formula	symmetry	theory	result
BAl₂P₂As	P3m1, No. 156	r2SCAN	density 3.043 g/cm3; average distance from each atom to its closest neighbor 2.225 Å; a-axis length 3.704 Å; lattice constant c 9.258 Å; B-site bond length averaged over the 4 nearest neighbours 2.186 Å
PtW₅	Cmmm, No. 65	PBEsol	density 19.75 g/cm3; average distance from each atom to its closest neighbor 2.705 Å; a-axis length 4.331 Å; lattice constant b 13.02 Å; lattice constant c 3.323 Å; mean radius of the first coordination shell around the tungsten site 2.889 Å